PBEsol on HSE06 geometries predicts that a substitutional indium impurity at the gallium site paired with a substitutional manganese impurity at the gallium site in gallium nitride (charge 0, spin 2, about Cs symmetry, nucleus: Ga with 4 N at 1.94 Å, 3.26 Å from the atom with the most spin, mean of 2 alike) has a quadrupole coupling eQVzz/h of ⁶⁹Ga of 4.88 MHz and a net spin on the atom (in its Voronoi cell) of 0.011 electrons.